K4O4Pb [P-1, No. 2]
functional: DFT (r2SCAN)
formation energy per atom: -1.4 eV per atom

MnTaNbO6 [P21212]
functional: r²SCAN+U
Bader volume averaged over Mn sites: 9.7 Å³
Bader volume averaged over Ta sites: 9.3 Å³
Bader volume averaged over Nb sites: 9.3 Å³
Bader volume averaged over O sites: 13.0 Å³